First-principles data

According to BEEF-vdW, tetragonal La₅AgIn₄ [P4/mmm] (remark: doubtful: it includes the strain energy of another functional's geometry) has an energy of formation of -0.46 eV per atom.
According to LDA+SOC, rhombohedral Mg₄Pt₂Ag [R3̄m] has an energy of formation of -0.59 eV per atom.
At the rev-vdW-DF2 level, Y2IrAuC [P4/mmm] (remark: doubtful: it includes the strain energy of another functional's geometry) shows an energy of formation of -0.76 eV per atom.
At the OFR2 level, ScMoO2 [R-3m] (remark: doubtful: it includes the strain energy of another functional's geometry) shows an energy of formation of -2.20 eV per atom.